First-principles data

crystal & case & method & remark & activation barrier (from the adsorbed state) [eV] \\
\hline
non-crystalline SiO$_{2}$ with 4.1 surface OH groups per square nanometer & reaction O-H* + Hf(OtBu)4 → O-Hf(OtBu)3* + tBuOH (Hf(OtBu)4 = tetrakis(tert-butoxo)hafnium) at a full inhibitor layer of bis(dimethylamino)dimethylsilane (bound by SiMe2(NMe2)2 + H* → SiC4H12N* + C2H7N; 2.1 per nm²), less one molecule per cell,, in-plane cell area 1.45 nm² & HSE06-D3(BJ)//r2SCAN+rVV10 & not checked against measurements; crowded by its periodic images; one patch of a glass that a learned potential made; the reference layer relaxed to a lower form; the slab has a lower form & 0.65 \\